Calculated properties

At the PW91 level, a neutral V(P) center (next to 2 Al and 2 Ga) in Al3 As1 Ga1 P3 (space group Cm) (-1% biaxial strain in the (001) plane of the ordered structure, 32-atom supercell, referenced to the pure elements) (remark: doubtful: it includes the strain energy of another functional's geometry) shows a formation energy of 3.35 eV.
At the vdW-DF-cx level, a neutral Br interstitial in KO3Br (space group R3m) (45-atom cell, from the pure elements) (remark: doubtful: it includes the strain energy of another functional's geometry) shows a formation energy of 0.54 eV.
At the DFT (PBE) level, a 2D sheet of Cl6 Ge1 Zn1 shows an ionization energy of 7.75 eV.
At the r2SCAN+D3(BJ) level, a 2D sheet of Ga1 In1 Se1 Te1 (space group Cm) (1-layer-thick film) (remark: doubtful) shows an ionization energy of 5.59 eV.
At the DFT (PBE) level, the (11-20) surface of C1 Hf1 N1 Zr1 (space group P3m1) (4.8-Å-thick slab) shows a density of states within about 0.2 eV of the Fermi level of 0.581 states/eV per atom.
At the DFT (PBEsol) level, the (001) surface of CrB-type ScSi (10.9-Å-thick slab) shows a mean distance to the nearest neighbour of 2.563 Å, a distance between the film's outermost nuclei of 9.347 Å and a shortest distance between two atoms of 2.360 Å.
At the HSE03 level, the (100) surface of strontium gallium tantalum oxide (Sr2GaTaO6) (space group I4/m) (5.5-Å-thick slab) shows a theoretical smallest direct gap of 4.592 eV.
At the PET-OMAD-S (machine-learned potential) level, PtPdZn2 (space group Cmcm) shows a bulk modulus of 168 GPa.